Zn3Mn9O16 (P-4m2)
functional: r2SCAN+U
hole mass (in the ab plane): 8.1 m_e
hole mass (along c): 1.7 m_e